| compound | symmetry | system | functional | remark | result |
|---|---|---|---|---|---|
| clean copper (100) surface | - | ordered monolayer of the alcohol C8H18O (R-OH → RO* + ½ H2, R = octyl) | r2SCAN+rVV10 on rev-vdW-DF2 geometries | this kind of calculation missed its lab check | molecular areal density of lowest energy per molecule (candidates 3.94, 4.51 and 5.26) 5.26 molecules/nm² |
| Pca21-phase Hf0.5Zr0.5O2 with silicon on 3.12% of its cation sites and charge-uncompensated vacancies on 3.12% of its O sites | - | stress-free, one quasi-random Zr16Hf15SiO62 cell, uniform polarization reversal with the polar and spacer layers swapping roles | r2SCAN meta-GGA | the same calculation in r2SCAN+rVV10 missed its lab check; real films switch at far lower fields | intrinsic Ec from the steepest slope of the path (forward) 23.1 MV/cm; Ec (intrinsic, max. path slope, backward) 13.5 MV/cm |
| ordered GeSe0.75S0.25 | P-1, No. 2 | substitutional Sb on the S site (SbS), an ordered alloy, in the growth that favours it most, with chemical potentials relative to the elements of 0 eV for Sb and -0.6 eV for S | r2SCAN+rVV10 with HSE06 band edges | not checked against measurements | defect formation energy of the 0 charge state for EF at the valence band edge 1.35 eV; defect formation energy of the -1 charge state for EF at the valence band edge 1.55 eV; defect formation energy E^f for a mid-gap Fermi level 0.82 eV |
| gaseous CrO2H(NMe2)⁻ | - | doublet, anion of: (dimethylamido)hydridodioxochromium | ωB97X-D3(BJ) | - | Cr–O interatomic distance (central atom to ligand) 1.591 Å; Cr–H interatomic distance (central atom to ligand) 1.599 Å; chromium–nitrogen distance 1.891 Å; θ(H–Cr–N) 99 degrees; θ(H–Cr–O) 106 degrees; N-Cr-O bond angle (min.) 110 degrees |